First-principles data

With r2SCAN+rVV10, we obtain for H2 adsorbed on amorphous Si3N4 with 4.3 NH2 and 4.3 NH per nm², carrying the product of N-H* + MoCl5 → N-MoCl4* + HCl (1.16 nm² cell) (remark: one patch of a glass that a learned potential made; the precursor's own reaction is doubtful; the slab has a lower form) a minimum interatomic distance between H of the adsorbed molecule and Si of the substrate surface of 3.28 Å and an adsorbate net charge from Bader analysis of 0.00 e.
Calculations on bis(cyclopentadienyl)ruthenium adsorbed on a full inhibitor layer of acetic acid (bound by AcOH + OH* → C2H3O2* + H2O; 3.4 per nm²), less one molecule per cell, on amorphous SiO₂ with 4.1 OH/nm² (simulation cell cross-section 1.45 nm²) with r2SCAN+rVV10 (remark: one patch of a glass that a learned potential made; the slab has a lower form) yield a minimum interatomic distance between H of the adsorbed molecule and Si of the substrate surface of 3.01 Å, an elevation of the precursor's Ru above the highest non-hydrogen atom of the undisturbed layer of 0.1 Å and an adsorbate net charge from Bader analysis of 0.01 e.